Simulation summary

At the r2SCAN+rVV10 level, KAgCuF<sub>6</sub> (C2/c) shows a volume of 14.1 Å³/atom.
At the r2SCAN level, Ca<sub>4</sub>AuSb<sub>3</sub> (P2<sub>1</sub>2<sub>1</sub>2<sub>1</sub>) shows a volume of 28.8 Å³/atom.
At the r2SCAN level, Cu2RuWO6 (C2/m) shows a volume of 13.1 Å³/atom.
At the r2SCAN+U level, Cs12Ba6MnMo11O48 (P1) shows a volume of 19.7 Å³/atom.
At the r2SCAN+rVV10 level, HgBeO<sub>2</sub> (P1) shows a volume of 12.2 Å³/atom.
According to r2SCAN+rVV10, HfNi<sub>4</sub>As<sub>4</sub> (C2/m) has a volume of 14.4 Å³/atom.
According to r2SCAN+U, Lu2CuO4 (I4/mmm) has a volume of 11.7 Å³/atom.
At the r2SCAN level, TiGeRuO<sub>6</sub> (P2<sub>1</sub>/c) shows a volume of 10.0 Å³/atom.